First-principles data

| Formula | Symmetry | Theory | Remark | E_f [eV/atom] | observed |
|---|---|---|---|---|---|
| hexagonal Rb6PAs | P-6m2 | PBE | - | -0.21 | - |
| hexagonal CaMg2 | P6_3/mmc | PBE+D3(BJ) | doubtful: it includes the strain energy of another functional's geometry | -0.11 | formation enthalpy = -9.7 kcal/mol (298 K) |
| orthorhombic TiNbAl6 | Cmmm | PET-OMAD-S (machine-learned potential) | - | -0.41 | - |
| defect chalcopyrite CdIn2Se4 | - | PBE+D3 | doubtful: it includes the strain energy of another functional's geometry | -0.60 | - |
| Ga6As5Sb | R3 | PBEsol | - | -0.26 | - |
| tetragonal Y5Ir3 | P4/ncc | PET-MAD-S 1.6 (machine-learned potential) | - | -0.85 | - |
| monoclinic Ti2Sn2S7Se | Cm | PBE+D3(BJ) | - | -0.86 | - |
| In2O3 | Pbcn | PBEsol | - | -1.61 | In2O3 (cubic, Ia-3): formation enthalpy = -925.79 kJ/mol (298.15 K) |
| rhombohedral MgCdS2 | R3m | PET-OMat-S (machine-learned potential) | - | -1.03 | - |
| monoclinic Ga4Se3Te3 | Cm | SevenNet-0 (machine-learned potential) | doubtful: it includes the strain energy of another functional's geometry | -0.25 | - |
| monoclinic HfZrS4 | P2/m | LDA | doubtful: it includes the strain energy of another functional's geometry | -1.69 | - |
| tetragonal Ti5AlI2 | I4/mmm | optB88-vdW | doubtful: it includes the strain energy of another functional's geometry | -0.46 | - |